Calculated properties

crystal  space group  case  theory  result
Hf3CN2  P6322  -  r2SCAN  density of states within about 0.4 eV of the Fermi energy 0.248 states/eV per atom
L12 NbZn3  -  -  LDA  density of states within about 0.4 eV of the Fermi energy 0.352 states/eV per atom
delta-MoN  P63mc  neutral oxygen interstitial, 32-atom supercell  PBE  density of states within about 0.4 eV of the Fermi energy 0.413 states/eV per atom
tungsten vanadium carbide (WVC)  P3m1  -  TPSS  density of states within about 0.4 eV of the Fermi energy 0.468 states/eV per atom
Lu-Sc-Os compound LuScOs4  P63mc  -  WC  density of states within about 0.4 eV of the Fermi energy 0.908 states/eV per atom
NiRhAs2Se6  C2  -  LDA  density of states within about 0.4 eV of the Fermi energy 0.470 states/eV per atom
cobalt nickel silicide (Co2NiSi6)  P-3m1  -  r2SCAN  density of states within about 0.4 eV of the Fermi energy 0.212 states/eV per atom
Pd6SiGe2  P-6  -  PBEsol  density of states within about 0.4 eV of the Fermi energy 0.217 states/eV per atom; Pd2Ge–Pd2Si mixing energy (P-62m endmembers as reference) 6.626 meV per atom